Simulation summary

harmonic transition-state theory on rev-vdW-DF2 predicts that cyclo[CH2CH2CH2CHCH]* + * → cyclo[CH2CH2CHCHCH]* + H* over Ir(100) (remark: this method missed its lab check on barriers) has a log10 k_fwd (s⁻¹) at 200 °C of 9.7, a log10 k_fwd (s⁻¹) at 300 °C of 10.3, a log10 k_fwd (s⁻¹) at 400 °C of 10.7, a log10 of the reverse reaction rate per site in s⁻¹ at unit coverages and 300 °C of 5.5 and a log10 of the reaction probability per gas-surface collision at 300 °C of 0.0.
harmonic transition-state theory on optB88-vdW//rev-vdW-DF2 gives H2O* → OH* + H* on Cp-precovered Rh(111) (1.9 Cp/nm²) (1.57 nm² cell) (remark: the same calculation in rev-vdW-DF2 missed its lab check on clean surfaces' barriers) a log10 k_fwd (s⁻¹) at 200 °C of 4.7, a log10 k_fwd (s⁻¹) at 300 °C of 5.9, a log10 k_fwd (s⁻¹) at 400 °C of 6.7, a log10 of the reverse reaction rate per site in s⁻¹ at unit coverages and 300 °C of 6.7 and a log10 of the reactive sticking probability at 300 °C, assuming no blocking by the layer of -4.5.
harmonic transition-state theory on r²SCAN+rVV10//rev-vdW-DF2 gives the reaction MoO2Cl2* + B* → MoO2Cl* + BCl* on Mo(321) precovered with 16.2 B per nm² (1.11 nm² cell) (remark: the same calculation in rev-vdW-DF2 missed its lab check on clean surfaces' barriers; it may split as it lands; the barrier may be far too high, as the path may not begin at the reactant's lowest pose; the surface itself rearranges; the layer rearranges into a higher form than its reference, and a lower one may exist; the search may have missed a lower arrangement of the layer; may be too fast, as any rise to the separated fragments isn't counted) a log10 k_fwd (s⁻¹ per site, unit coverages) at 200 °C of -2.5, a log10 k_fwd (s⁻¹ per site, unit coverages) at 300 °C of 0.2 and a log10 k_fwd (s⁻¹ per site, unit coverages) at 400 °C of 2.1.